Computed values

[r²SCAN] C (space group Fd-3m), Y on C's site, charge -1: distance from Y to C (the 4 nearest C) = 1.98 Å, stretching force constant between Y and C (the 4 nearest C) = 27.9 eV/Å²